Computed values

r²SCAN+rVV10 run on Tl2Zn3Ga4S12 [I-4] finished: calculated band gap = 1.70 eV
r²SCAN run on tetragonal Zn2K3F7 [#139] finished: energy of formation = -2.86 eV/atom
PBEsol run on (111)-oriented silicon with a mixed monolayer (⅓ NC, ⅔ Cl) under an applied strain of +2% (remark: counted from the hydrogen-terminated face) finished: added surface stress = -0.160 N/m
VASP (PBE) run on 10 µm zinc-blende AlGa3N4 layer doped at 1×10¹⁶ cm⁻³ finished: breakdown voltage = 1070 V, peak field at breakdown = 2.06 MV/cm, log10 of the tunnelling current at breakdown = -6.06 A/cm², field at which electrons ionise 10⁴ times per cm = 2.74 MV/cm
r²SCAN+rVV10 run on hexagonal tungsten trioxide [#185] finished: net moment = 0.00 μB/atom
r²SCAN+rVV10 run on orthorhombic CaKP [#62] finished: net moment = 0.00 μB/atom
r²SCAN run on ThCr2Si2-type Ir2NdSi2 finished: volume = 17.1 Å³/atom
PBE run on (101) tetragonal Sn2Ag2Ba surface [#139] finished: surface energy = 0.60 J/m2